Calculated properties

According to DFT (r2SCAN), the recoil ejection of Al from the surface of clean NiAl(110) (kick along the outward normal to the Al atom, which has 6 Al-Ni and 4 Al-Al bonds to the surface and is outermost, 0.92 nm² cell at 0 K) has a mean length of its Al-Ni bonds to the surface (before the kick) of 2.51 Å, a mean length of its Al-Al bonds to the surface (before the kick) of 2.88 Å, a QTAIM charge of the kicked Al atom prior to the kick of 1.45 e, a pre-recoil average Bader net charge of the aluminum atoms bonded to it of 1.68 e and a pre-recoil average Bader net charge of the nickel atoms bonded to it of -1.71 e.